First-principles data

- ZrPtBa2O6 (Fm-3m, no. 225): r2SCAN meta-GGA static dielectric constant ε_0 20
- VZnO3 (P-1, no. 2): r2SCAN+U and HSE06 static dielectric constant ε_0 21
- YLuO3 (P6_3/mmc, no. 194): r2SCAN meta-GGA static dielectric constant ε_0 29
- MgZnTe2 (Pmn21): r2SCAN and r2SCAN+rVV10 static dielectric constant ε_0 9
- Zr2Na4Ge3O12 (R-3c, no. 167): r2SCAN meta-GGA static dielectric constant ε_0 13
- InLiCs2Cl6 (R-3m, no. 166): r2SCAN and r2SCAN+rVV10 static dielectric constant ε_0 8
- InSiSe3 (P-31m, no. 162): r2SCAN and r2SCAN+rVV10 static dielectric constant ε_0 13
- Ca3SiO4Cl2 (P2_1/c, no. 14): r2SCAN meta-GGA static dielectric constant ε_0 8